Simulation summary

r²SCAN+U+rVV10 predicts that NiCo3O8 [R-3m] (at 300 K) has an a-axis lattice thermal conductivity of 210 W m⁻¹ K⁻¹, a lattice thermal conductivity κ$_l$ in the b direction of 210 W m⁻¹ K⁻¹ and a κ$_{ph}$ ∥ c of 6.1 W m⁻¹ K⁻¹.

r²SCAN+rVV10 gives HoSI [Pmmn] a mean force-constant self-term for Ho of 139 N/m, a mean force-constant self-term for S of 120 N/m and a mean force-constant self-term for I of 57 N/m.

r²SCAN gives ordered Mg$_{0.5}$Cd$_{0.5}$Se [R3m] a dE_g/dT due to thermal expansion at 300 K of -0.03 meV/K, a lattice expansion contribution to the zero-point renormalization of the band gap of -12 meV and a lattice-expansion term of the band-gap renormalisation at 300 K of -14 meV.

r²SCAN+rVV10 gives YBiOS$_2$ [P4/nmm] (T = 300 K) a lattice heat conductivity of 4.7 W m⁻¹ K⁻¹, an isotopically pure lattice thermal conductivity of 4.7 W m⁻¹ K⁻¹, a lattice thermal conductivity at a grain size of 100 nm of 3.9 W m⁻¹ K⁻¹, a lattice contribution to the thermal diffusivity of 2.7 mm²/s, a ρc_v of 1.74 MJ/(m³ K) and a mode-heat-capacity-weighted average anharmonic linewidth as a percentage of frequency of 2.9.